Task: estimate the optB86b-vdW result for a Sb-for-Hf substitution in SrHfO₃ (strontium hafnate) in R-3c, No. 167 (1-in-6 replacement).
Answer: net magnetic moment of the simulation cell (spin only) 1 Bohr magnetons and maximum local spin moment 0.274 Bohr magnetons